Simulation summary

When a lone Ir adatom at a square-microfaceted A step on Ni(111) is calculated with transition-state theory on RPBE (remark: the same calculation in r2SCAN+rVV10 missed its lab check on barriers), the jump rate per path over the step edge to the lower terrace at 25 °C is 0.0053 s⁻¹, the jump rate per path over the step edge to the lower terrace at 100 °C is 4.4 s⁻¹, the jump rate per path over the step edge to the lower terrace at 250 °C is 9400 s⁻¹ and the jump rate per path over the step edge to the lower terrace at 400 °C is 650000 s⁻¹.
When *(CH₃)₂NNH₂ → *CH₃N(CH₂)NH₂ + *H on C₆H₆*-precovered Mo(110), 1.7 C₆H₆* nm⁻² (1.75 nm² cell) is calculated with r2SCAN+rVV10//rev-vdW-DF2 (remark: the same calculation in rev-vdW-DF2 missed its lab check on clean surfaces' barriers; any barrier to entering the layer is left out), the apparent activation energy relative to the gas-phase reactant is -1.13 eV.